trigonal In2Al4N5As (No. 156), neutral Al(i) center, 48-site supercell, all Δμ = 0 relative to the elemental phases by DFT (LDA) (remark: doubtful: it includes the strain energy of another functional's geometry) → formation energy E_f 2.73 eV
L12-ordered Fe3Pt, Ti(Pt) center, 1/8 substitution by DFT (r2SCAN) (remark: doubtful) → a-axis lattice constant 3.743 Å, ⟨d⟩ from the doped site to its 12 NNs 2.657 Å, change in cell volume per atom -0.022 %
trigonal PbMn2Cl6 (11-20) (No. 162), 9.7 Å thick film by DFT (r2SCAN) → E_vac − E_VBM 6.43 eV
TiCu3Al2 (P63/mmc), (10-10) surface, 10.6 Å film by DFT-PBEsol → calculated bandgap 0.00 eV
Hf2Au3, film with its surfaces parallel to the (110) planes, ~7 Å thick, outermost Au replaced by Cu by hybrid DFT (HSE06) → magnetization M 0.17 μB per atom
monoclinic Y6Bi2Sb3Te (No. 12), neutral Y(i) center, 36-site supercell, all Δμ = 0 relative to the elemental phases by PET-OMAD-S (machine-learned potential) → formation energy E_f 3.84 eV
LaAu9Zn3 (P-1), neutral Au vacancy (12-fold site), 26-atom cell by SOGGA → density of electronic states g(E) within roughly 0.4 eV on either side of the Fermi level 0.351 states/eV per atom
monoclinic Pt7Ag4 (001) (No. 12), 13.4 Å thick film by DFT (r2SCAN) → average distance from each atom to its closest neighbor 2.704 Å, separation of the film's two opposite outermost atomic planes 12.75 Å, minimum distance between any two atoms 2.652 Å
rhombohedral Mg3Ga2O6 (No. 160), neutral V(Ga) center (5-fold site), 33 atoms per supercell by DFT-PBEsol → total spin magnetic moment of the cell 3 μ_B, maximum site-projected spin moment 0.522 μ_B
tetragonal BaAg2InSe4 (No. 121) by DFT-PBEsol → density of electronic states g(E) within roughly 0.2 eV on either side of the Fermi level 0.310 states/eV per atom, G_Hill 17.59 GPa, E_VRH 46.95 GPa, C11 95.19 GPa, C12 63.09 GPa, C13 26.14 GPa
orthorhombic Cd2Zn3S4Se (100) (No. 44), 7.9 Å thick film by DFT (r2SCAN) → calculated minimum direct band gap 2.307 eV
orthorhombic-I ZrO2 (Pbca) by DFT (r2SCAN) → ΔE_f -3.73 eV atom⁻¹ [lab value: ZrO2 (baddeleyite, P21/c): formation enthalpy = -1097.5 kJ/mol, or -3.7916 eV/atom (298 K)]